formula; system; functional; remark; O K-edge XANES peak height (absolute cross section, peak 1 of 3) [Mb]; oxygen K-edge photoabsorption cross section at peak 2 of 3 [Mb]; O K-edge absorption cross section at the 3rd of 3 peaks [Mb]
amorphous InGaZnO4 of low density (4.75 g/cm³); O atom (neighbours Ga at 1.82 Å (which has 4 O), In at 2.10 Å (5 O), In at 2.13 Å (6 O)), defect-free, quenched sample 2, 1 eV broadening, energy scale calibrated to ZnO's measured peak; r2SCAN with a full core hole; "not checked against measurements; a learned potential made the glass"; 0.86; 0.89; 0.38